formula  case  functional  remark  result
α-cristobalite SiO2(101) with single silanols (one OH per surface Si) at 4.9 per nm²  reaction O-SiHMe2* + O3 → O-SiHMe(OOOMe)* (oxidant's insertion; following O-H* + SiH2Me2 → O-SiHMe2* + H2; the grafted Si is bonded to one O of the surface), 1.63 nm² supercell  HSE06-D3(BJ)//r²SCAN+rVV10  not checked against measurements; a lower path may exist; a spin crossing wasn't calculated; one determinant describes ozone poorly; other bonds change too  energy barrier measured from the adsorbed state 1.13 eV; transition-state energy relative to the separated reactants 0.86 eV; reverse barrier height E_b,rev 3.89 eV; maximum uphill energy along the reaction pathway, from any state to any later one 1.13 eV
a-Si3N4 with 4.3 NH2/nm² and 4.3 NH/nm²  etch step (*N)3Si(NH2) + HF(g) → (*N)3SiF + NH3(g) (HF replacing NH2, with a neighbouring group of the surface as the proton's relay), reaction site: Si, initial bonds to N: 1.72, 1.75, 1.77 and 1.77 Å, bond broken: 1.72 Å, cell area: 1.16 nm²  HSE06-D3(BJ)//r²SCAN+rVV10 with a CCSD(T) cluster correction  r2SCAN+rVV10 missed its lab check on barriers; its edge-sharing tetrahedra may be unusually reactive; one patch of a glass that a learned potential made; one site of one small amorphous model; the surface is metastable, as it has a lower form  activation energy E_a with respect to the adsorbed reactant state 1.36 eV; transition-state energy relative to the separated reactants 0.54 eV; E_a,rev (from adsorbed products) 1.75 eV; overall energy barrier (largest increase from any state to a subsequent one, including desorption) 1.36 eV